## rhombohedral InO3Sc [R-3]
HSEsol results
calculated lowest direct band-gap energy E_dir: 4.942 eV